Calculated properties

HSE06 predicts that a neutral vacancy on the O sublattice (next to 1 Pt and 2 Sn) in a sheet of SnPt$_{2}$O$_{6}$ (27-atom supercell) (remark: doubtful) has an ionisation energy of 7.55 eV.
r2SCAN+D3(BJ)-ATM gives the (010) face of La$_{6}$CO$_{5}$ (space group No. 12) (slab thickness = 5.5 Å) a DOS within ~0.2 eV of E$_{F}$ of 0.833 states/eV per atom.
vdW-DF2 predicts that Au incorporated on the Ag sublattice (site 2 of 3) in Ca$_{4}$MgAg$_{3}$ (space group No. 123) (substitution level 1/12) has a DOS within ~0.4 eV of E$_{F}$ of 0.752 states/eV per atom.
r2SCAN predicts that C incorporated on the O sublattice (site 1 of 3) in Ba$_{5}$Co$_{5}$O$_{14}$ (space group No. 164) (substitution level 1/14) (remark: doubtful) has an energy of substitution of 5.93 eV.